First-principles data

Within r2SCAN-L, Be3Fe (No. 123) (+1.6% uniaxial strain along [110], other dimensions held) (remark: not the ground state; doubtful: it relaxed to a cell whose proportions differ from the given one's by over 8%) is found to have a density of states within about 0.4 eV of the Fermi level of 0.389 states/eV per atom, a largest spin moment on one atom of 1.511 μB, an energy relative to the unstrained cell of 2.054 meV/atom and a uniaxial stress, positive in tension of 4.450 GPa.